Computed values

- NiLa₂SiN (P2₁/m): r2SCAN meta-GGA average net Bader charge per La atom 1.60 e, average net Bader charge per Ni atom -0.47 e, average net Bader charge per Si atom -1.07 e, average net Bader charge per N atom -1.66 e
- Ni₇Co (Fm-3m): r2SCAN meta-GGA V/N 10.6 Å^3/atom
- VIrAgO₆ (P-31c): r2SCAN meta-GGA density ρ 7.09 g/cm3
- Na2EuIO6 (P21/c), 151Eu Mössbauer spectrum: r2SCAN meta-GGA Eu isomer shift relative to EuF₃ 1.7 mm/s